Calculated properties

chromium germanide Cr7Ge (space group Pm-3), biaxially strained by -1% in the (111) plane by DFT-r2SCAN => volume 11.5 Å3/atom
sodium neptunium oxide Na4NpO5 (space group I4/m) by DFT-PBEsol => elastic stiffness constant C44 43.34 GPa, maximum atom-resolved spin moment 0.921 Bohr magnetons, VRH Poisson's ratio 0.223, isotropic aggregate VP 4.283 km s⁻¹, transverse wave speed cT in a polycrystalline solid 2.558 km s⁻¹, elastic Debye temperature θD 358.5 K
S3 Se5 W4 (space group Cm), +1.5% axial strain in the [010] direction by r2SCAN+D3(BJ) => unit cell dimension a 26.25 Å, unit cell dimension b 3.298 Å, lattice constant c 5.601 Å, volumetric mass density 8.576 g/cc, average nearest-neighbor distance ⟨dNN⟩ 2.453 Å, shortest S nearest-neighbour distance 2.394 Å
MoWO6 (space group P4mm), -2.4% uniaxial strain along [110], other dimensions held by DFT-PBEsol (remark: doubtful) => conduction-band effective mass 0.32 m_e